Compound, Symmetry, Case, Method, Remark, Result
gaseous HfF(NMe2)3, -, name: tris(dimethylamido)fluorohafnium, binary-encounter-Bethe (BEB) theory on Hartree-Fock orbitals with an ωB97M-V threshold, not checked against measurements; Hartree-Fock's electronic state may differ from DFT's, electron-impact TICS at 70 eV 27.2 Å²; electron-impact TICS at 100 eV 27.0 Å²; electron-impact TICS at 200 eV 21.9 Å²; electron-impact TICS at 500 eV 13.1 Å²; electron-impact TICS at 1000 eV 7.98 Å²
clean surface of InGaZnO₄ in the amorphous phase, -, "surface Zn atom (bonded to 3 O, and to N of the adsorbate; 1.6 Å below the adsorbate-free surface's top heavy atom; one of 2 alike) beside intact adsorbed N2H4, adsorption density 0.86 nm⁻²", r²SCAN on r²SCAN+rVV10 geometries, "one small patch, and a learned potential made the glass", "ground-state Bader charge of Zn 1.27 e; Zn Bader charge (core-hole state, incl. hole charge) 1.87 e; spread of initial-state Zn 2p3/2 binding-energy shifts over like sites (maximum minus minimum) 0.19 eV"
an isolated pair of neutral Si and Rh atoms, -, "lowest electronic state found, relative to the separate atoms", scalar-relativistic Hartree-Fock, not checked against measurements, E_int at R = 1.1 Å 61.83 eV; E_int at R = 1.2 Å 37.92 eV; E_int at R = 1.3 Å 23.11 eV; E_int at R = 1.4 Å 13.92 eV; E_int at R = 1.5 Å 8.211 eV; E_int at R = 1.6 Å 4.698 eV
"Si(110), with one H on each top Si atom", -, "recoil ejection of SiH from the surface, kick along the outward normal to the group SiH as a whole, which has 3 Si-Si bonds to the surface and whose Si lies 1.22 Å below the highest atom, 1.25 nm² cell at 0 K, one trajectory after a recoil of 10.53 eV", r²SCAN molecular dynamics, -, spin magnetic moment within the atom-centered spheres of the SiH at 76.14 fs into the trajectory 0.20 μB; spin magnetic moment within the atom-centered spheres of the SiH at 98.74 fs into the trajectory 0.23 μB
bare (0001) face of beta-Si₃N₄, -, "O atom (bonded to H and C; donating an H bond to O) of intact adsorbed acetylacetone (enol), adsorption density 0.67 nm⁻²", PBEsol ΔSCF on r²SCAN+rVV10 geometries, "its lab check passed, but had no case like this; the surface is metastable, as it has a lower form; at best metastable, as a reacted form is lower; less sure, as electrons probably drifted into a level that the hole pulls down", "O 1s BE (vs. E_vac of the adsorbate-free surface, one-point calibration to experiment) 539.70 eV"
"hydroxylated monoclinic ZrO2(-111), with 4.5 bridging OH per nm²", -, "reaction O-H* + Zr(NMe2)4 → O-Zr(NMe2)3* + HNMe2 (Zr(NMe2)4 = tetrakis(dimethylamido)zirconium), 1.33 nm² cell, gas at 10 Pa", transition-state theory on ωB97M-V//r²SCAN+rVV10, r2SCAN+rVV10 missed its lab check on sticking probabilities; a lower path may exist; includes a rearrangement of the surface, "common logarithm of the net per-site reaction rate in s⁻¹ at 150 °C, competition from other reactions ignored 4.2; common logarithm of the net per-site reaction rate in s⁻¹ at 250 °C, competition from other reactions ignored 4.1; common logarithm of the net per-site reaction rate in s⁻¹ at 350 °C, competition from other reactions ignored 4.1; common logarithm of the net per-site reaction rate in s⁻¹ at 450 °C, competition from other reactions ignored 4.1"
"Al-doped monoclinic Hf₀.₅Zr₀.₅O₂ (P21/c) with 6.25% of cation sites doped, charge-compensating O vacancies on 1.56% of O sites and uncompensated O vacancies on a further 1.56%", -, "fully relaxed, single Hf₁₅Zr₁₅Al₂O₆₂ SQS", HSE06 hybrid DFT, not checked against measurements, average low-frequency dielectric constant at constant strain 17.7; orientationally averaged ε∞ 4.48; minimum principal value of the static relative permittivity tensor at fixed strain 15.0; middle eigenvalue of the static dielectric tensor at fixed strain 18.2; highest principal static relative permittivity at constant strain 19.8
IrAl, Pm-3m, "sulfur in an interstitial position (Sᵢ), energetically preferred site, S with 2 Al and 3 Ir neighbors, H₂S as the S source, H₂ released", RPBE on rescaled r²SCAN geometries, "not checked against measurements; the real crystal is probably full of vacancies, unlike this ideal one; the small cell strains the interstitial, raising its energy", solution energy without ZPE correction 6.45 eV; solution energy including r2SCAN zero-point energy 6.40 eV
gaseous Ru(CO)3(PF3), -, name: tricarbonyl(trifluorophosphine)ruthenium, ωB97X-D3(BJ), -, widest C–Ru–P angle 130 deg
the gas-phase dissociative ionization e⁻ + NiCl2(NHMe2) → NiCl2⁺ + HNMe2 + 2 e⁻, -, -, B2GP-PLYP-D3(BJ)//ωB97X-D3(BJ), not checked against measurements; a ground state's spin is unsure, thermodynamic energy threshold E_thr at 0 K 12.94 eV
reaction Ru(chd)(CO)3(g) + 6 Al(CH3)3(g) → RuAl6(s) + chd(g) + 3 CO(g) + 18 CH3(g), -, "chd: 1,3-cyclohexadiene", RPBE//rev-vdW-DF2, "this method missed its lab check, putting depositions too far uphill", "ΔE_rxn (electronic) 30.27 eV; free energy change of the reaction at 200 °C, 1 bar of each gas 19.04 eV; free energy change of the reaction at 300 °C, 1 bar of each gas 17.06 eV; free energy change of the reaction at 400 °C, 1 bar of each gas 15.10 eV"
"P42/nmc tetragonal Hf₀.₅Zr₀.₅O₂, Al on 12.5% of cation sites, compensating O vacancies on 3.12% of O sites", -, "εxx = εyy = -2% referred to the polar phase's (001) plane, this phase's own lowest-energy orientation, one SQS realization, Hf₁₄Zr₁₄Al₄O₆₂", r²SCAN+rVV10, "the tetragonal cell is distorted, and is tetragonal only on average", "Q_Bader(Al), mean 2.58 e; Q_Bader(Hf), mean 2.72 e; Q_Bader(Zr), mean 2.69 e; Q_Bader(O), mean -1.39 e"
α-cristobalite SiO₂(101) surface with 4.9 single silanol groups per nm², -, "C atom (in C8H13HfO; bonded to 3 C and Hf) of the adsorbed product of the step O-H* + Hf(MeCp)2Me(OMe) → O-Hf(MeCp)Me(OMe)* + MeCpH, adsorption density 0.61 nm⁻²", r²SCAN on r²SCAN+rVV10 geometries, the product may have lower forms, "ground-state Bader charge of C -0.13 e; C Bader charge (core-hole state, incl. hole charge) -1.27 e; extra electrons in the adsorbate's Bader volumes with the core hole relative to the ground state (overestimate of charge transfer) 0.10"
the gas-phase reaction Rh(MeCp)(chd) → Rh(MeCp) + chd, -, "chd: 1,3-cyclohexadiene", PBE0-D3(BJ), not checked against measurements, bond dissociation energy at 298 K (as an enthalpy) 332.0 kJ/mol; reaction entropy at 298 K and 1 bar 212 J/(mol K)
Nb(CH₃)Cl₂(ads) → NbCl₂(ads) + CH₃(ads) on NbSi₂(10-12) with Si termination, -, -, rev-vdW-DF2, this method puts whole depositions too far uphill; the surface itself rearranges, "surface reaction energy ΔE, each adsorbate in its own cell -0.48 eV"
HF + Ge(OH)₂(OGeH₃)₂ → GeH₃(OH) + GeF(OH)₂(OGeH₃) (in water), -, "1 molar in pure water, molecules treated as undissociated, explicit solvent omitted", ωB97M-V/C-PCM//B3LYP-D4, checked against only a few measurements, ΔrG(25 °C) -19.9 kJ/mol